First-principles data

1. Si [Fd$\bar{3}$m], ordered alloy formed by replacing 1 out of every 16 Si atoms with Bi, neutral Si15Bi cell of symmetry F-43m, in shear on (111) along [11-2], other stresses relaxed: r2SCAN volume change (at 42% shear strain) -6.1 %, volume change (at 44% shear strain) -6.7 %, volume change (at 45.5% shear strain) -7.2 %, volume change (at 46.4% shear strain) -7.5 %, volume change (at 47.2% shear strain) -7.8 %, volume change (at 49% shear strain) -8.5 %